First-principles data

Crystal, Symmetry, System, Method, Remark, Result
BaRh2Zn(11-20) surface, R3m, 6.6 Å film, DFT-PBEsol, -, average DOS within approximately ±0.2 eV of the Fermi level 1.043 states/eV per atom
Ba3AuAg3, -, "slab cut parallel to the (100) plane, about 11 Å thick (on the ordered crystal's own axes)", DFT-r2SCAN, -, E_vac − EF 2.40 eV
BaHfSe3(010) surface, Cmcm, 10.7 Å film, DFT-PBEsol, -, surface energy σ 0.26 J m-2
In4TaNb3O16, C2, -, DFT-r2SCAN, -, heat of formation -2.54 eV/atom
Hf2MoPd(110) surface, Fm-3m, 6.9 Å film, r²SCAN+D3(BJ)+SOC, -, surface energy σ 2.61 J m-2
Gd2Ni12As7, P-6, "Ba substitutional on Gd (Ba_{Gd}) (18-fold site), 1 in 4", DFT-PBEsol, -, average DOS within approximately ±0.4 eV of the Fermi level 0.624 states/eV per atom; spin polarisation near the Fermi level -6.40 %; total magnetic moment per cell 21.21 Bohr magnetons; largest local magnetic moment (spin contribution) 6.980 Bohr magnetons
Nb2Co2In(100) surface, P4/mbm, 3.5 Å film, r²SCAN+rVV10, -, calculated band gap Eg 0.00 eV
HfSn4SSe9, Cm, -, r²SCAN+D3(BJ), -, effective mass of electrons 0.61 m0
InGa3P2As2, R3m, "neutral Ga-on-P antisite defect (Ga_{P}) (site 3 of 4), 48-atom cell", DFT-HSE06, "doubtful: the moment doesn't fit the electron count, so bands are partly filled on this k-mesh", calculated largest eigenvalue gap in the neighborhood of the Fermi level 0.513 eV; calculated energy separation between the highest filled and lowest empty states 0.000 eV; total magnetic moment per cell 1 Bohr magnetons; largest local magnetic moment (spin contribution) 0.155 Bohr magnetons
TiPtS3Te, P3m1, "As substitutional on S (As_{S}) (site 3 of 3), 8.33% As", r²SCAN+rVV10, -, average DOS within approximately ±0.4 eV of the Fermi level 0.463 states/eV per atom
B8 baria, -, "Gd substitutional on Ba (Gd_{Ba}), 1 in 18", HSE06+SOC, -, total magnetic moment per cell 5.952 Bohr magnetons; largest local magnetic moment (spin contribution) 6.785 Bohr magnetons; maximum absolute local orbital moment 0.011 Bohr magnetons
CaCu2Zn2, I4/mmm, "neutral Ca monovacancy (V_{Ca}), 25-atom cell, from the pure elements", PET-OMAD-S (machine-learned potential), -, ΔEf 3.08 eV
Mn2CrGeN(100) surface, I4/mcm, 7.8 Å film, DFT-PBEsol, doubtful, E_vac − EF 3.76 eV
Rb2KMnF6, I4/m, "O substitutional on F (O_{F}) (4-fold site), 1 in 18", WC, doubtful: it includes the strain energy of another functional's geometry, ΔE_sub 1.84 eV
Be2ZnTe3, Cc, "neutral Be monovacancy (V_{Be}) (site 2 of 2), 36-atom cell", DFT-PBEsol, "doubtful: the moment doesn't fit the electron count, so bands are partly filled on this k-mesh", calculated largest eigenvalue gap in the neighborhood of the Fermi level 1.835 eV; calculated energy separation between the highest filled and lowest empty states 0.000 eV
V2Fe3S4, Cm, -, DFT-r2SCAN, doubtful, average DOS within approximately ±0.4 eV of the Fermi level 0.620 states/eV per atom; spin polarisation near the Fermi level -16.43 %; largest local magnetic moment (spin contribution) 2.514 Bohr magnetons
Ta4WMo, -, "(110) film, about 9 Å thick", rev-vdW-DF2, -, calculated band gap Eg 0.00 eV
Fe2Co, I4/mmm, "Ni substitutional on Co (Ni_{Co}), 1 in 9", DFT-r2SCAN, -, ΔE_sub 0.46 eV
ScNbRuRh(110) surface, F-43m, 13.4 Å film, DFT-PBEsol, -, E_vac − EF 4.30 eV
WPt3, Pmmn, "(100) surface, 4.5 Å film", optB88-vdW, -, E_vac − EF 5.67 eV
copper zinc silicon selenide, Pmn2_1, "Fe substitutional on Zn (Fe_{Zn}), 1 in 4", DFT-PBEsol, -, ΔE_sub 1.36 eV
InBiSe2(11-20) surface, R3m, 4.2 Å film, PET-OMat-S (machine-learned potential), -, surface energy σ 0.19 J m-2
Ti2N2S, P6_3/mmc, "P substitutional on S (P_{S}), 1 in 6", PBEsol+DMFT, -, maximum long-time d-shell magnetic moment in the paramagnetic phase 0.021 Bohr magnetons; max. d-shell μ_inst 1.359 Bohr magnetons
calcium metastannate, -, "slab cut parallel to the (110) plane, about 12 Å thick (on the ordered crystal's own axes), with Pb for the outermost Ca", DFT-r2SCAN, -, E_vac − E_VBM 6.02 eV